SCAN run on TiNbN₂ in P4/mmm, tetragonal, -1.6% axial strain in the [001] direction (remark: doubtful: the k-mesh, or the interpolation on it, may be too coarse) finished: DOS within ~0.2 eV of EF = 0.448 states/eV per atom, Fermi-surface average of vF = 7.905 10⁵ m/s
PW91 run on NaAlSi in P4/nmm, tetragonal, keeping the NaAlGe lattice (remark: doubtful) finished: DOS within ~0.2 eV of EF = 0.129 states/eV per atom
RPBE run on CaPb3 in Pm-3m (remark: doubtful) finished: DOS within ~0.2 eV of EF = 0.398 states/eV per atom, Fermi-surface average of vF = 4.629 10⁵ m/s
PBEsol run on TiTaCoAl in Pmmm, +2.25% shear strain between [001] and [100] finished: DOS within ~0.2 eV of EF = 1.048 states/eV per atom, Fermi-surface average of vF = 3.385 10⁵ m/s
PBE run on HfMoC2 in P4/mmm finished: DOS within ~0.2 eV of EF = 0.414 states/eV per atom, Fermi-surface average of vF = 6.489 10⁵ m/s
r2SCAN run on W₃MoIr₂Cu₂ in Pm, monoclinic, +1.5% biaxial strain parallel to (010) finished: DOS within ~0.2 eV of EF = 0.696 states/eV per atom, energy difference ΔE with respect to the unstrained lattice = 10.39 meV per atom, mean in-plane normal stress in the tension-positive convention = 7.518 GPa
PW91 run on B1-MoN in Fm-3m finished: DOS within ~0.2 eV of EF = 0.871 states/eV per atom, Fermi-surface average of vF = 5.817 10⁵ m/s
PBE+D3(BJ) run on ReWS₄ in P-6m2, hexagonal, keeping the TaWS₄ lattice finished: DOS within ~0.2 eV of EF = 0.463 states/eV per atom, spin polarization P close to the Fermi level = 17.45 %, maximum local spin moment = 0.467 Bohr magnetons
PBE run on Sr2RuNbO6 in I4/m finished: DOS within ~0.2 eV of EF = 0.336 states/eV per atom, spin polarization P close to the Fermi level = -87.73 %, maximum local spin moment = 0.601 Bohr magnetons
WC run on HfVMn in Imma, orthorhombic, uniaxially strained by +2% along [001], zero transverse strain finished: DOS within ~0.2 eV of EF = 0.655 states/eV per atom, energy difference ΔE with respect to the unstrained lattice = 4.972 meV per atom, uniaxial stress (tension positive) = 5.339 GPa
optB86b-vdW run on CoAg in P-6m2, hexagonal finished: DOS within ~0.2 eV of EF = 1.125 states/eV per atom, Fermi-surface average of vF = 3.035 10⁵ m/s, spin polarization P close to the Fermi level = -73.30 %, maximum local spin moment = 1.754 Bohr magnetons
r2SCAN run on HCoSe₂ in Cmcm, orthorhombic, under 5 GPa finished: DOS within ~0.2 eV of EF = 0.298 states/eV per atom
PBEsol run on AlB2-type TiB2 in P6/mmm finished: DOS within ~0.2 eV of EF = 0.128 states/eV per atom
PBEsol run on ordered Nb₀.₅Ta₀.₅N in P-6m2, hexagonal, keeping the NbVN₂ lattice finished: DOS within ~0.2 eV of EF = 0.103 states/eV per atom
r2SCAN+rVV10 run on Hf₃P₂S₃ in P-62m, hexagonal, +3.6% axial strain in the [11-20] direction finished: DOS within ~0.2 eV of EF = 0.129 states/eV per atom
PW91+SOC run on NbN in Fm-3m finished: DOS within ~0.2 eV of EF = 0.499 states/eV per atom, Fermi-surface average of vF = 8.138 10⁵ m/s
optB88-vdW run on Co₂Cu₃ in R-3m, rhombohedral, +1% biaxial strain parallel to (0001) finished: DOS within ~0.2 eV of EF = 0.933 states/eV per atom, spin polarization P close to the Fermi level = -62.97 %, maximum local spin moment = 1.538 Bohr magnetons
revPBE run on Fe₃CoPtNi in P4mm, tetragonal, (001) plane strained biaxially by +1%, remaining dimensions unchanged finished: DOS within ~0.2 eV of EF = 0.888 states/eV per atom, spin polarization P close to the Fermi level = -64.12 %, maximum local spin moment = 2.834 Bohr magnetons
LDA run on Hg (mercury) in P6/mmm, hexagonal finished: DOS within ~0.2 eV of EF = 0.266 states/eV per atom, Fermi-surface average of vF = 10.23 10⁵ m/s
AM05 run on PtNi₃Al₄ in R3, rhombohedral, +1% axial strain in the [0001] direction finished: DOS within ~0.2 eV of EF = 0.258 states/eV per atom
PBE+D3(BJ) run on β-AuCd finished: DOS within ~0.2 eV of EF = 0.246 states/eV per atom, Fermi-surface average of vF = 14.96 10⁵ m/s, stiffness matrix element C11 = 109.1 GPa, stiffness matrix element C12 = 112.3 GPa, stiffness matrix element C44 = 53.48 GPa [expt.: C11 = 90.3 GPa (bcc, ordered, single crystal), C12 = 82.9 GPa (bcc, single crystal, ordered), C44 = 43.9 GPa (bcc, single crystal, ordered)]
PBE+D3(BJ) run on InS (indium monosulfide) in P6₃/mmc, hexagonal, initially NiAs-type finished: DOS within ~0.2 eV of EF = 0.319 states/eV per atom, Fermi-surface average of vF = 7.339 10⁵ m/s, energy difference ΔE with respect to the P63/mmc phase = 115.7 meV per atom
PBEsol run on RbLaCuO₃ in Imm2, orthorhombic, under 2 GPa finished: DOS within ~0.2 eV of EF = 0.152 states/eV per atom
PBE run on PbSi₄CGe₄ in Imm2, orthorhombic, (001) plane strained biaxially by +3%, remaining dimensions unchanged (remark: doubtful) finished: DOS within ~0.2 eV of EF = 0.107 states/eV per atom
LDA run on SbBPAs in R3m, rhombohedral finished: DOS within ~0.2 eV of EF = 0.235 states/eV per atom, Fermi-surface average of vF = 12.50 10⁵ m/s
PBEsol run on NaYAsBr in P4/mmm, tetragonal, (001) plane strained biaxially by -3%, remaining dimensions unchanged (remark: doubtful) finished: DOS within ~0.2 eV of EF = 0.039 states/eV per atom
LDA run on Co₂NiCu₂ in R3m, rhombohedral finished: DOS within ~0.2 eV of EF = 0.763 states/eV per atom, spin polarization P close to the Fermi level = -54.34 %, maximum local spin moment = 1.650 Bohr magnetons
r2SCAN run on HfZrC2 in P4/mmm, on the lattice of HfTiC2 finished: DOS within ~0.2 eV of EF = 0.118 states/eV per atom, Hill-averaged shear modulus GH = 231.8 GPa, E_Hill = 574.5 GPa, stiffness matrix element C11 = 656.6 GPa, stiffness matrix element C12 = 274.6 GPa, stiffness matrix element C13 = 163.4 GPa
r2SCAN+D4 run on InSb in Immm, -1.5% biaxial strain in the (100) plane finished: DOS within ~0.2 eV of EF = 0.372 states/eV per atom, Fermi-surface average of vF = 13.41 10⁵ m/s
r2SCAN run on TiMoN₂ in P6₃/mmc, hexagonal, +1% biaxial strain parallel to (0001) finished: DOS within ~0.2 eV of EF = 0.597 states/eV per atom
PBE run on Sr₂CuWS₆ in Fm-3m, cubic finished: DOS within ~0.2 eV of EF = 0.499 states/eV per atom
PBEsol run on WZrS4, sheet, +1% uniaxial strain in its plane, at right angles to a shortest lattice vector, other dimensions held finished: DOS within ~0.2 eV of EF = 0.574 states/eV per atom